Computed values

* Sb adatom on free-standing N-doped monovacancy graphene, with the 3 atoms around the C vacancy replaced by N: r2SCAN+rVV10 (remark: this method missed its lab check) E_sheet + E_free atom − E_sheet+atom at the most stable site 2.44 eV, energy at the top of the pass-through barrier, relative to the atom far from the sheet 2.10 eV, relative energy of the deepest site (zero: Sb atom in its bulk) 0.35 eV, ΔE_TS for passing through the sheet (ref. bulk Sb) 4.89 eV, energy of the lowest-energy site referenced to the adatom on the pristine sheet -2.27 eV, energy difference between the penetration transition state and an adatom on the pristine sheet, positive if the transition state is higher 2.27 eV
* gaseous SnF4(NCMe), name: (acetonitrile)tetrafluorotin: ωB97M-V//ωB97X-D3(BJ) E(cation//rearranged cation) − E(cation//neutral) -2.50 eV, change in anion energy upon optimization from the neutral structure to loosely bound fragments -2.17 eV
* elementary step RuO(CH2CHCH2)* + * → Ru(CH2CHCH2)* + O* on Ru(0001): optB88-vdW//rev-vdW-DF2 (remark: this method puts whole depositions too far uphill) energy of reaction with all species adsorbed separately -0.39 eV
* CH2 adsorbed on Mo(110) with a precoverage of 7.1 CH3 nm⁻², 1.12 nm² surface supercell: rev-vdW-DF2 (remark: the layer rearranges into a higher form than its reference, and a lower one may exist) nearest-neighbour C_ads–Mo_surf distance 2.19 Å, nearest-neighbour H_ads–Mo_surf distance 1.94 Å, maximum C-H bond length within the adsorbate 1.17 Å
* gaseous Cr(CO)6⁺, doublet, cation of: hexacarbonylchromium: ωB97X-D3(BJ) stockholder (Hirshfeld) charge on Cr 0.29 e, Hirshfeld charge q(CO) of each carbonyl ligand 0.12 e, Hirshfeld ρ_s(Cr) 0.85, Hirshfeld spin population on each CO ligand 0.03
* acetic acid adsorbed on hydroxylated anatase TiO2(001), with 4.7 terminal OH per nm², molecular adsorbate, areal density 0.78 nm⁻²: ωB97M-V//r2SCAN+rVV10 (remark: not checked against measurements; the real surface's reconstruction is left out) adsorption energy (negative if bound) -0.75 eV
* a rearranged form of α-cristobalite SiO2(101) with NH2, after replacing 2.5 NH2 per nm² by Cl, 1.63 nm² cell: HSE06//r2SCAN+rVV10 (remark: the surface is metastable, as it has a lower form) vacuum level shift relative to the unmodified surface, referenced to the electrostatic potential deep in the slab 1.25 eV
* M-phase (P21/c) HfO2 (-111) film with 5 layers of metal ions and vacuum on both sides, ε_xx = ε_yy = -3%, clean slab: r2SCAN+rVV10 (remark: not checked against measurements) effective coordination number in cation layer 1 from the surface, averaged over both faces 5.9, effective coordination number in cation layer 2 from the surface, averaged over both faces 6.8, effective coordination number in cation layer 3 from the surface, averaged over both faces 6.8
* an isolated pair of neutral Si and Re atoms, lowest electronic state found, relative to the separate atoms: scalar-relativistic MP2 (remark: not checked against measurements) pair interaction energy at an interatomic distance of 0.25 Å 9806.5 eV, pair interaction energy at an interatomic distance of 0.3 Å 6246.4 eV, pair interaction energy at an interatomic distance of 0.6 Å 817.9 eV, pair interaction energy at an interatomic distance of 0.7 Å 482.6 eV, pair interaction energy at an interatomic distance of 0.8 Å 298.5 eV
* carbon at the coincidence-lattice interface of rhodium (111) with the nitrogen-terminated (111) face of TiN, one solute atom per 1.00 nm², with TiN strained -0.4% and -0.4% to fit a 16:13 surface-cell match at 13.9° rotation: RPBE (remark: the same calculation in r2SCAN missed its lab check; an idealized interface, with no sites tried inside the TiN) Rice-Wang change in work of separation per solute atom, solute on the Rh fracture surface (negative if embrittling) -0.53 eV
* gaseous CH2I2, name: diiodomethane: ωB97M-V//ωB97X-D3(BJ) first vertical ionization energy 9.26 eV
* hafnon (hafnium silicate), N on the O site, charge +2, spin 1/2, about C1 symmetry, nucleus: Si with 3 O at 1.59 to 1.60 Å and 1 N at 1.84 Å, 1.84 Å from the atom with the most spin: r2SCAN on HSE06 geometries (remark: a lower, rearranged state exists; the isotropic part lacks core polarization) ²⁹Si Fermi contact term 23.9 MHz, axial component b of the ²⁹Si hyperfine tensor (A∥ = a + 2b) 0.28 MHz
* YPdSn (space group Pnma), r2SCAN structure, axes b < a < c: r2SCAN with spin–orbit coupling (ρ₀λ)_a, constant mean free path 20.3 ×10⁻¹⁶ Ω m², ρλ along the b axis at constant λ 14.5 ×10⁻¹⁶ Ω m², ρλ along the c axis at constant λ 26.6 ×10⁻¹⁶ Ω m², ratio λ/⟨σ⟩ of mean free path to direction-averaged conductivity (constant λ) 19.3 ×10⁻¹⁶ Ω m²
* Cl atom elimination from NHCl2 upon gas-phase electron capture to leave the NHCl⁻ anion: B2GP-PLYP-D3(BJ)//ωB97X-D3(BJ) (remark: not checked against measurements) 0 K thermochemical threshold energy 0.70 eV
* Ag (silver) (space group Fm-3m), sheared along [100] on (001), cell otherwise free to relax: RPBE (remark: not checked against measurements) shear strain (engineering) at peak stress 10.5 %
* gaseous Si(CH2SiMe3)F3, name: trifluoro(trimethylsilylmethyl)silane: ωB97M-V//ωB97X-D3(BJ) energy change on structural relaxation of the cation after vertical ionization -1.07 eV
* AlN(10-10) with NH2 and H coadsorbed one per site on all first-layer Al and N atoms respectively, band of the N-C stretch of CH3 bonded to N (mixed with the N-C stretch of CH2 bonded to C and N; skeletal bend at Hf bonded to five N; the highest in wavenumber of 3 such; one mode per cell) at the reacting site after the step N-H* + Hf(NEtMe)4 → N-Hf(NEtMe)3* + HNEtMe, 0.9 nm² supercell: r2SCAN+rVV10 (remark: not checked against measurements; noisy force constants; the product may have lower forms) infrared band strength per cell for out-of-plane polarisation 1.0 km/mol
* a-InGaZnO4, O atom (bonded to 1 In and 2 Ga; 3.80 Å from the defect) at interstitial H (charge +1; as a hydroxyl; nearest metals In at 2.4 Å, Zn at 2.5 Å, Zn at 2.6 Å, In at 2.6 Å and Ga at 2.7 Å): r²SCAN (remark: not checked against measurements; a learned potential made the glass; without the cell's charged background, about 0.2 eV higher per unit of positive charge; with the core hole its sign may differ) initial-state contribution to the O 1s binding energy shift from the average over O atoms in the defect-free film -0.16 eV, initial-state ΔBE(O 1s) vs. the same atom without the defect 0.07 eV
* the reaction H2O* → OH* + H* on Si-terminated IrSi(011) (axes b < a < c): optB88-vdW//rev-vdW-DF2 (remark: not checked against measurements) energy of reaction with all species adsorbed separately -0.91 eV
* reaction Rh(C2H4)(acac)* → Rh(acac)* + C2H4* on Rh(211), acac: acetylacetonate: RPBE//rev-vdW-DF2 (remark: this method puts whole depositions too far uphill) energy of reaction with all species adsorbed separately -0.60 eV
* clean W(110) surface, inhibitor layer of butanoic acid (bound by nPrCOOH → C4H7O* + O* + ½ H2), 1.48 nm² surface unit cell: RPBE//r2SCAN+rVV10 (remark: r2SCAN+rVV10 missed its lab check on layers' densities and losses; the first product reacted further) incremental reaction energy per molecule from 4 to 4.7 molecules per nm² 0.87 eV
* bixbyite indium oxide, vacant O site adjacent to the H interstitial, spin magnetic moments of 0 and 1 μB in charge states +3 and +2, respectively: r²SCAN (remark: one charge is never the lowest (negative U); the pair isn't bound at some charges; the host also self-traps holes; from an extrapolated curve; such barriers missed their lab check, and real ones can be far lower) Marcus hole-capture barrier, q = +2 0.80 eV
* amorphous mixed oxide of indium, gallium and zinc in the atomic proportions 1:2:1, O atom (neighbours Ga at 1.85 Å (which has 4 O), Ga at 1.99 Å (5 O), In at 2.24 Å (6 O), In at 2.47 Å (6 O); 2.54 Å from the defect) at an O vacancy (charge +2; the missing O was bonded to 1 In and 2 Ga; nearest metals Ga at 2.1 Å, In at 2.4 Å, Ga at 2.5 Å, Ga at 3.2 Å and Ga at 3.4 Å): HSE06 on r2SCAN geometries (remark: such values missed their lab check; a learned potential made the glass) ¹⁷O quadrupolar coupling constant C_Q 3.87 MHz, asymmetry η_Q of the quadrupole coupling tensor 0.47
* wurtzite Al0.67Sc0.33N with Ga on 8.33% of the cation sites, (0001) film at -3% biaxial strain, one quasi-random Al28Sc16Ga4N48 cell, lowest unconstrained path found for polarization reversal in 48 formula units: LDA (remark: not checked against measurements) switching barrier E_b 76.1 meV per formula unit
* YCu2Si2 (space group I4/mmm): r²SCAN (remark: not checked against measurements) open-sheet share of the Fermi surface area 100 %
* HCO(ads) → CO(ads) + H(ads) on Al-terminated Al3Ta(110): rev-vdW-DF2 (remark: not checked against measurements) energy of reaction with all species adsorbed separately 0.34 eV
* Si (silicon), Sc interstitial, global-minimum configuration found for each charge state: HSE (remark: the spin is unsure) (+2/+1) thermodynamic transition level above the valence band edge 0.55 eV, ∂(ε(+2/+1) − E_VBM)/∂P -15 meV/GPa, ∂(E_CBM − ε(+2/+1))/∂P -3 meV/GPa [experiment: Si (Fd-3m): defect level below the conduction band = 0.5 eV (for Sc, double donor, interstitial)]
* cubic yttrium oxide, C on the Y site, substitutional on Wyckoff letter d (multiplicity 24), surrounded by 6 oxygen atoms averaging 2.28 Å away: r2SCAN with HSE06 band edges (remark: the carriers may be the host's own; a charge may not be stable; the host's gap may be too narrow; this method missed its lab check) (−2/−3) thermodynamic transition level above the valence band edge 5.12 eV, (−2/−3) thermodynamic transition level below the conduction band edge 0.53 eV
* amorphous mixed oxide of indium, gallium and zinc in the atomic proportions 5:1:6, O atom (bonded to 3 In and 1 Ga; 3.87 Å from the defect) at an O vacancy holding one H (charge -1; as H on metal; the missing O was bonded to 2 In and 2 Zn; nearest metals Zn at 1.8 Å, In at 2.0 Å, Zn at 2.3 Å, In at 2.7 Å and In at 3.7 Å): r²SCAN (remark: such values missed their lab check; a learned potential made the glass; it may ionize in a larger cell; metals trap two of the electrons, and in HSE06 such forms are almost never as stable as charge +1) ¹⁷O quadrupolar coupling constant C_Q -1.76 MHz, asymmetry η_Q of the quadrupole coupling tensor 0.58
* one Pt atom on free-standing monolayer 1T-TiS2 with two S vacancies, one in each face and as close as they can be: r2SCAN+rVV10 (remark: not checked against measurements; the empty opening is metastable) through-sheet diffusion barrier from where the atom lands 0.94 eV
* hydroxylated m-ZrO2(-111) slab with 4.5 bridge-bonded OH per nm² of surface, O atom (in CH3O3S; bonded to S, and to Zr of the surface; one of 2 alike) of reacted MeSO3H (split into CH3O3S (on Zr) and H (on O)), at a coverage of 0.75/nm²: HSE06 ΔSCF on r2SCAN+rVV10 geometries (remark: its lab check passed, but had no case like this; other products may be lower) O 1s XPS binding energy referred to the vacuum level of the surface before adsorption and calibrated to a single measured peak 537.15 eV, O 1s CLS relative to the substrate component 2.52 eV
* CH3C(CH2)(CH3)N* on Si-terminated Mo5Si3(110): rev-vdW-DF2 nearest-neighbour C_ads–Si_surf distance 1.96 Å, nearest-neighbour N_ads–Si_surf distance 1.83 Å, nearest-neighbour N_ads–Mo_surf distance 2.12 Å, maximum C–C bond distance in the adsorbate 1.58 Å, d_C–N of the adsorbed species 1.51 Å